When Ga₂InScO₆ (P3̄m1) (applied [0001]–[11̄00] shear of +3%) is calculated with DFT-LDA, the calculated band gap is 1.74 eV.
We ran MACE-MPA-0+D3(BJ) (machine-learned potential) on Al₂NP (R3m) and found that its elastic constant C44 is 52.38 GPa.
When HgZnS2 (P3m1) (-3.6% biaxial strain in the (0001) plane) is calculated with DFT-LDA, the calculated band gap is 0.33 eV.
When Ni₃PdGeSi₃ (Pm) is calculated with r2SCAN meta-GGA, the density is 7.014 g/cm³, the mean distance to the nearest neighbour is 2.308 Å, the lattice constant a is 5.299 Å, the lattice constant b is 3.373 Å, the lattice constant c is 5.821 Å and the β of the conventional cell is 90.48 °.